{"compound": "amorphous InGaZnO4 (cooled at 270 K/ps)", "system": "O atom (bonded to 1 In, 1 Ga and 1 Zn; 3.10 Å from the defect) at interstitial H (charge -1; as H on metal; nearest metals In at 1.8 Å, Zn at 2.0 Å, Zn at 2.5 Å, Ga at 3.2 Å and Zn at 3.2 Å)", "method": "HSE06 on r2SCAN geometries", "remark": "such values missed their lab check; a learned potential made the glass; usually not the lowest form at this charge; includes a lasting rearrangement of the glass", "¹⁷O C_Q [MHz]": 5.16}
{"compound": "three-Ga-backed N dangling-bond trap near the Al2O3-on-GaN(0001) interface", "system": "1.1 Å into the GaN from interface 2, the N face, (000-1), of GaN against Al2O3, total charge 0, reaction: N• + H2 → N-H + H", "method": "LC-ωPBE", "remark": "one path at one site in one model; the released atom ends up bonded, not free; a doubtful saddle; no saddle lies above both ends; not checked against measurements", "activation energy for the reverse reaction, E_a,r [eV]": 0.88}
{"compound": "low quartz (SiO2)", "system": "Vac_O–Vac_Si, charge -1, spin 1/2, about C1 symmetry, nucleus: Si with 4 O at 1.60 to 1.65 Å, 3.74 Å from the atom with the most spin", "method": "HSE06", "remark": "the isotropic part lacks core polarization", "²⁹Si A-tensor principal component of least magnitude [MHz]": 3.22, "²⁹Si hyperfine parameter A_2 (principal values ordered by magnitude) [MHz]": 12.9, "largest-magnitude principal component of A(²⁹Si) [MHz]": 13.3}
{"compound": "clean (111) surface of platinum", "system": "Cl atom (bonded to 3 Pt of the surface) of the adsorbed product of the step HfCl4 → HfCl3* + Cl*, adsorbed at an areal density of 0.94/nm²", "method": "RPBE ΔSCF on r2SCAN+rVV10 geometries", "remark": "not checked against measurements; the program warned about the relaxation's electronic state; the product may have lower forms", "Cl 2p3/2 XPS chemical shift referenced to Cl bonded to Hf in the free HfCl4 molecule after addition of the adsorbate-free surface's work function [eV]": -1.94}
{"compound": "Ce-substituted ZrO2 with the tetragonal P42/nmc structure and an Ce cation fraction of 3.12%", "system": "0 GPa, Zr31CeO64 quasirandom supercell, single configuration", "method": "HSE06", "remark": "not checked against measurements", "mean high-frequency relative permittivity": 4.77}
{"compound": "fluorinated (-111)-oriented slab of monoclinic HfO2 with 18.3 × 10¹⁴ fluorine atoms per cm²", "system": "reaction Hf* + 4 F* + 2 Hhfac(g) → Hf vacancy + HfF2(hfac)2(g) + 2 HF(g) at a top Hf atom (originally bonded to already come out onto the surface, 6.3 Å from its site, and has 6 F), 1.31 nm² cell of a rebuilt version of the surface", "method": "r2SCAN+rVV10", "remark": "this method missed its lab check on which materials etch; the surface has many rebuilt forms, and lower ones may exist; the surface is metastable, as it has a lower form", "energy change of the overall reaction per etched atom [eV]": 2.33}
{"compound": "cubic BAs", "space_group": "No. 216", "system": "point defect Mo_B, charge state +1, 2 unpaired electrons", "method": "r²SCAN", "distance of the molybdenum atom from its nominal lattice position [Å]": 0.00}
{"compound": "adsorbed Bi atom (Bi_ad) on free-standing monolayer 1T-PtSe2", "method": "HSE06", "remark": "such values missed their lab check", "trap level E_t − E_v (0/+) [eV]": 0.51, "trap depth E_c − E_t (0/+) [eV]": 1.47, "ε(+1/0) − E_vac [eV]": -5.62, "trap level E_t − E_v (-/0) [eV]": 1.20, "trap depth E_c − E_t (-/0) [eV]": 0.78, "ε(0/-1) − E_vac [eV]": -4.94}
{"compound": "isolated neutral Ar–Hg diatomic system", "system": "lowest state found, E(AB) − E(A) − E(B)", "method": "scalar-relativistic MP2", "remark": "not checked against measurements", "E_int at R = 2.8 Å [eV]": 0.305, "E_int at R = 3 Å [eV]": 0.129, "E_int at R = 3.25 Å [eV]": 0.024, "E_int at R = 3.5 Å [eV]": -0.016}
{"compound": "Si-Si scission by HF2⁻(aq) (Si model cluster: SiH2(OH)-Si(SiH3)3)", "system": "3 extra explicit H2O, [etchant] = 1 M, associative pathway", "method": "PBE0-D3(BJ)/SMD//B3LYP-D4", "remark": "this method missed its lab check; the change with temperature is unreliable", "log10 of the per-bond transition state theory rate in s⁻¹ at 80 °C in 1 M etchant": 3.8}
{"compound": "the hcp Ru(0001) / 4 atomic planes of hcp Ti(0001) / hcp Ru(0001) junction", "system": "listed from the bottom up, matched at 16:13:16 surface cells, strained by up to 1.5%, each crystal's close-packed rows turned from the last one's by 14° then 14°", "method": "r2SCAN + Landauer transport", "remark": "this method missed its lab check on sharp joins of pure metals; an idealized interface", "ASR (area-specific resistance) [fΩ m²]": 1.73, "mean electron reflection probability [%]": 74.4, "Landauer conductance per unit cross-sectional area [×10¹⁵ S/m²]": 0.4303}
{"compound": "bare a-Al2O3", "system": "surface Al atom (bonded to H and 3 O; level with the adsorbate-free surface's top heavy atom) beside reacted SiH4 (split into SiH3 (on O) and H (on Al)), adsorbed at an areal density of 0.90/nm²", "method": "HSE06 ΔSCF on r2SCAN+rVV10 geometries", "remark": "its lab check passed, but had no case like this; one small patch, and a learned potential made the glass; its calibration, in a metal, may not carry over; other products may be lower", "Al 2p3/2 core ionization energy (relative to the vacuum level of the surface with no adsorbate, calibrated using one experimental peak) [eV]": 79.24}
{"compound": "Mo atom at an interstitial site inside a suspended 2H-WSe2 monolayer", "method": "r2SCAN+rVV10 + spin-orbit coupling", "remark": "the same atoms are lower as another defect; such values missed their lab check", "trap level E_t − E_v (0/+) [eV]": 0.15, "trap depth E_c − E_t (0/+) [eV]": 1.26, "ε(+1/0) − E_vac [eV]": -4.94, "trap level E_t − E_v (-/0) [eV]": 1.39, "trap depth E_c − E_t (-/0) [eV]": 0.02, "ε(0/-1) − E_vac [eV]": -3.70}
{"compound": "amorphous phase of In-Ga-Zn-O with 1:1:2 cation stoichiometry", "system": "In atom (bonded to 6 O; 3.66 Å from the defect) at an O vacancy holding two H (charge 0; as two H on metals; the missing O was bonded to 1 In, 1 Ga and 2 Zn; nearest metals In at 1.9 Å, Zn at 2.4 Å, Zn at 2.4 Å, Ga at 2.7 Å and Zn at 3.4 Å)", "method": "r²SCAN", "remark": "not checked against measurements; a learned potential made the glass; includes a lasting rearrangement of the glass; with the core hole its sign may differ", "initial-state indium 1s core-electron binding energy minus its mean value in the film without defects [eV]": -0.17, "initial-state chemical shift of the In 1s XPS binding energy from the same atom's defect-free value [eV]": 0.07}
{"compound": "p(2×2)-O/Ir(111) (0.25 ML, fcc hollow)", "system": "F atom (bonded to C, and to Ir of the surface) of intact adsorbed hexafluorobutadiene, adsorbed at an areal density of 0.98/nm²", "method": "PBEsol ΔSCF on r2SCAN+rVV10 geometries", "remark": "its lab check passed, but had no case like this; at best metastable, as a reacted form is lower; a bond of the surface opens", "F 1s BE (vs. E_F, one-point calibration to experiment) [eV]": 684.93}
{"compound": "gas-phase reaction BCl2(OtBu) → BCl2 + OtBu", "method": "a collision-limit estimate on ωB97M(2)//PBE0-D3(BJ)", "remark": "not checked against measurements", "log10 of an upper bound on the high-pressure rate constant in s⁻¹ at 200 °C": -43.2, "log10 of an upper bound on the high-pressure rate constant in s⁻¹ at 300 °C": -32.2, "log10 of an upper bound on the high-pressure rate constant in s⁻¹ at 400 °C": -24.5}
{"compound": "gas-phase ion-pair formation e⁻ + GaH(NEtMe) → GaH⁻ + NEtMe⁺ (rearranged) + e⁻", "method": "PBE0-D3(BJ)//ωB97X-D3(BJ)", "remark": "not checked against measurements", "0 K thermochemical limit for the reaction [eV]": 6.68}
{"compound": "the gas-phase oxidative addition Ru(dmbd)(CO)2 + CH3CH2I → Ru(C2H5)(dmbd)I(CO)2", "system": "dmbd: 2,3-dimethylbutadiene", "method": "ωB97X-D3(BJ)", "Δ_rS(298 K, 1 bar) [J/(mol K)]": -192.3, "ZPE correction to ΔH_rxn [kJ mol⁻¹]": 6.7}
{"compound": "W in place of one Al atom 5.8 Å below the Al-terminated RuAl(100) surface", "method": "r2SCAN+rVV10 on rescaled rev-vdW-DF2 geometries", "remark": "the same calculation in rev-vdW-DF2 missed its lab check on pure metals", "formation energy of substitutional W on the Al site (referenced to the elemental solids) [eV]": 0.26}
{"compound": "bare Ru(0001)", "system": "surface Ru atom (bonded to H and 9 Ru, and to C of the adsorbate; 0.1 Å above the adsorbate-free surface's top heavy atom; one of 2 alike) beside the adsorbed product of the step Me* → CH2* + H* (earlier: Me is adsorbed alone), coverage 0.99 per nm²", "method": "r2SCAN on r2SCAN+rVV10 geometries", "remark": "the product may have lower forms", "Ru Bader charge (ground state) [e]": 0.17, "Ru Bader charge (core-hole state, incl. hole charge) [e]": -0.15}
{"compound": "self-trapped holes (a peroxide at charge +2) in amorphous In-Ga-Zn oxide (In:Ga:Zn = 10:1:1)", "system": "on atoms within a few Å of an O site at the top of the valence band, originally bonded to Zn at 1.99 Å, In at 2.00 Å, In at 2.05 Å", "method": "HSE06", "remark": "a learned potential made the glass; not checked against measurements, and a related check on crystals missed; one site in one model; includes a lasting rearrangement of the glass", "trap depth E_c − E_t (0/2+) [eV]": 1.27, "trap level E_t − E_v (0/2+) [eV]": 0.84}
{"compound": "single titanium atom substituted into the copper lattice 2.1 Å beneath the (111) face", "method": "r2SCAN+rVV10 on rescaled rev-vdW-DF2 geometries", "remark": "the same calculation in rev-vdW-DF2 missed its lab check on pure metals", "formation energy of substitutional Ti on the Cu site (referenced to the elemental solids) [eV]": 0.28, "segregation energy relative to the equivalent site 4.1 Å below the surface (negative if this site is favored) [eV]": 0.03}
{"compound": "fivefold-coordinated site on the α-AlF3 (01-12) surface", "system": "reaction Al(NH3)* + NH3(g) → Al(NH3)2* at a top Al atom (originally bonded to 5 F), lateral cell area of 1.92 nm²", "method": "r2SCAN+rVV10", "remark": "not checked against measurements; a state may be metastable", "reaction energy for uptake of the ligand [eV]": 0.32}
{"compound": "amorphous Si3N4 with 4.3 NH2 and 4.3 NH per nm²", "system": "reaction [C2H3O2]* + MoO2Cl2 → Cl* + [C2H3O2]MoO2Cl at a full inhibitor layer of acetic acid (bound by AcOH + NH2* → C2H3O2* + NH3; 4.3 per nm²), less one molecule per cell,, 1.16 nm² cell", "method": "optB88-vdW//r2SCAN+rVV10", "remark": "not checked against measurements; from a constrained structure, not a true saddle; its edge-sharing tetrahedra may be unusually reactive; one patch of a glass that a learned potential made; the slab has a lower form", "E_TS relative to the separated reactants [eV]": 0.53, "reaction barrier from the adsorbed state [eV]": 1.82}